Simulation summary

the calcium indium germanide CaIn3Ge4 (space group No. 7) was studied in r²SCAN, where its formation energy from the elements equals -0.19 eV atom⁻¹. the niobium silicide Nb6Si (space group No. 166) was studied in r²SCAN, where its formation energy from the elements equals -0.14 eV atom⁻¹. Within r2SCAN+U, the platinum titanium fluoride PtTiF4 (space group No. 63) is found to have a formation energy from the elements of -2.89 eV atom⁻¹. Within r2SCAN+rVV10, the scandium aluminum phosphide ScAlP (space group No. 63) is found to have a formation energy from the elements of -0.89 eV atom⁻¹. the iron molybdenum chloride FeMoCl6 (space group No. 162) was studied in r2SCAN+U+rVV10, where its formation energy from the elements equals -1.14 eV atom⁻¹. SnMn2SiO6 (space group No. 62) was studied in r2SCAN+U+rVV10, where its formation energy from the elements equals -2.26 eV atom⁻¹. the vanadium boride V8B (space group No. 63) was studied in r²SCAN, where its formation energy from the elements equals -0.20 eV atom⁻¹. Bi2SiS5 (space group No. 2) was studied in r2SCAN+rVV10, where its formation energy from the elements equals -0.53 eV atom⁻¹. Within PBEsol, low quartz (SiO2) is found to have a formation energy from the elements of -2.85 eV atom⁻¹. In the lab, it shows a formation enthalpy of -910.7 kJ/mol (alpha quartz, single crystal, 298.15 K). the cobalt manganese oxide Co2Mn3O8 (space group No. 31) was studied in r2SCAN+U, where its formation energy from the elements equals -1.72 eV atom⁻¹. Co8GeS8 (space group No. 225) was studied in r²SCAN, where its formation energy from the elements equals -0.33 eV atom⁻¹. rutile MgF2 was studied in r2SCAN+rVV10, where its formation energy from the elements equals -3.87 eV atom⁻¹. In the lab, it shows a formation enthalpy of -1124 kJ/mol (298 K, fluorine bomb calorimetry). Hf5Pt2Ni3Ac4Ge4As2F10 (space group No. 160) was studied in HSE06, where its formation energy from the elements equals -2.51 eV atom⁻¹. Within PBEsol, the barium niobium molybdenum oxide Ba3Nb2Mo2O12 (space group No. 122) is found to have a formation energy from the elements of -2.71 eV atom⁻¹. the Cs-Hg-Pb compound Cs2HgPb (space group No. 63) was studied in r²SCAN, where its formation energy from the elements equals -0.33 eV atom⁻¹. Within r²SCAN, the barium boride Ba3B2 (space group No. 127) is found to have a formation energy from the elements of 0.23 eV atom⁻¹. Within r2SCAN+rVV10, the ruthenium palladium phosphide RuPd3P5 (space group No. 7) is found to have a formation energy from the elements of -0.47 eV atom⁻¹. Within r2SCAN+rVV10, the strontium gold antimonide SrAuSb (space group No. 194) is found to have a formation energy from the elements of -1.00 eV atom⁻¹. Within r2SCAN+rVV10, B4AsP3 (space group P-43m) is found to have a formation energy from the elements of -0.39 eV atom⁻¹. TiPd3Si3 (space group Pnma) was studied in r²SCAN, where its formation energy from the elements equals -0.52 eV atom⁻¹. Within r²SCAN, the copper beryllium gallium telluride CuBe2GaTe4 (space group No. 82) is found to have a formation energy from the elements of -0.39 eV atom⁻¹. Within r²SCAN, the Cs-Na-Y-Bi compound CsNa2YBi2 (space group No. 26) is found to have a formation energy from the elements of -0.69 eV atom⁻¹. ordered W0.5Mo1.5N3 (space group No. 63) was studied in r²SCAN, where its formation energy from the elements equals -0.51 eV atom⁻¹. the bismuth oxide Bi2O3 (space group No. 199) was studied in r2SCANh, where its formation energy from the elements equals -0.99 eV atom⁻¹. In the lab, Bi2O3 (P21/c) shows a formation enthalpy of -578.2 kJ/mol (298 K).